Calculated properties

Ru, N$_\text{i}$, in the lowest form on its migration path
functional: PBEsol
remark: a rival form or path lies close; this method missed its lab check
defect relaxation volume: 7.7 Å3

hydrolysis of the Si–O bond in the SiO$_{2}$ cluster model Si(OSiH$_{3}$)$_{3}$-OH by H2O in aqueous solution, 3 further explicit waters, in pure water, associative path
functional: PBE0-D3(BJ)/SMD//B3LYP-D4
remark: this method missed its lab check
Gibbs energy of activation at 25 °C taken as the largest increase from the reactants or any preceding minimum: 77.0 kJ/mol
log10 of the per-bond transition state theory rate in s⁻¹ at 25 °C in pure H2O: -0.7

Si$_{3}$N$_{4}$/GaN stack with interfaces on the polar GaN faces, N vacancy (charge +1; 5.1 Å into the amorphous Si3N4 from the interface at the Ga face (0001) of GaN; nearest its centre are Si at 1.7 Å, Si at 2.1 Å and N at 2.7 Å) in a stack
functional: PBEsol on HSE06 geometries
remark: atoms' shifts narrowly missed their lab check; one small model of the interface; includes a wider rearrangement of the stack; atoms move off their sites
N 1s ΔBE due to the defect (initial state, single atom, r = 3.0 Å from the defect centre): 0.14 eV
initial-state Si 2p BE shift due to the defect for the atom with the lower of 2 distinct values 3.1 Å from its center: -0.46 eV
initial-state Si 2p BE shift due to the defect for the atom with the higher of 2 distinct values 3.1 Å from its center: 0.01 eV
initial-state N 1s BE shift due to the defect for the atom with the lower of 2 distinct values 3.1 Å from its center: -0.02 eV
mean defect-induced chemical shift of the nitrogen 1s binding energy (initial state, 2 atoms, higher-valued of 2 environments at 3.1 Å from the defect centre): 0.47 eV
N 1s ΔBE due to the defect (initial state, single atom, r = 3.2 Å from the defect centre): 0.08 eV

dried amorphous SiO$_{2}$ surface with strained, exposed Si and a free OH density of 1.4 nm⁻², C atom (in C2H6N; bonded to 3 H and N; one of 2 alike) of reacted Mo(NMe2)4 (split into C6H18MoN3 (on O) and C2H6N (on Si)), coverage 0.69 per nm²
functional: r²SCAN on r²SCAN+rVV10 geometries
remark: one small patch, and a learned potential made the glass; the surface is metastable, as it has a lower form; other products may be lower
ground-state QTAIM charge of C: 0.35 e
Q$_{Bader}$ of C (final state, incl. core-hole charge): -0.75 e
Bader electron gain ΔN of the adsorbate in response to core ionization (overestimates the transferred charge): 0.10
highest minus lowest initial-state C 1s core-level shift (CLS) among like atoms: 0.29 eV

iodine adatom layer on the TiN(100) surface exposing both nitrogen and titanium, 1.07 nm² cell
functional: rev-vdW-DF2
remark: not checked against measurements
ΔE$_{f}$ per adsorbate at 0.9 nm^-2 vs. I2(g), mean: -1.86 eV
ΔE$_{f}$ per adsorbate at 1.9 nm^-2 vs. I2(g), mean: -1.76 eV
ΔE$_{f}$ per adsorbate at 2.8 nm^-2 vs. I2(g), mean: -1.68 eV
ΔE$_{f}$ per adsorbate at 3.7 nm^-2 vs. I2(g), mean: -1.63 eV
ΔE$_{f}$ per adsorbate at 4.7 nm^-2 vs. I2(g), mean: -1.56 eV
ΔE$_{f}$ per adsorbate at 5.6 nm^-2 vs. I2(g), mean: -1.51 eV

InAs, S$_\text{As}$, charge +1
functional: PBEsol
remark: the host's gap nearly or wholly closes in this functional
on-site IFC of S (isotropic): 5.6 eV/Å²

P21/c ZrO$_{2}$ co-doped with 3.12% Sc on the cation sublattice and 1.56% Cl on the anion sublattice, stress-free, one quasi-random Zr31ScO63Cl cell
functional: r²SCAN+rVV10
ECN(Cl): 3.1
mean Cl bond length: 2.483 Å

isolated neutral Hg–Hg atom pair, lowest electronic state found, relative to the separate atoms
functional: scalar-relativistic CCSD(T)
remark: not checked against measurements
interatomic potential at 2.4 Å: 1.231 eV
interatomic potential at 2.6 Å: 0.533 eV
interatomic potential at 2.8 Å: 0.219 eV
interatomic potential at 3 Å: 0.074 eV